First-principles data

B1 magnesium selenide
functional: RPA@r2SCAN
ΔE relative to the NiAs-type structure: -9.03 meV per atom